| crystal | space group | system | theory | B$_0$ [GPa] |
|---|---|---|---|---|
| ordered PtPdSi$_{0.5}$Ge$_{0.5}$ | P4/nmm | (2,2) superlattice | PET-OMat-S (machine-learned potential) | 166 |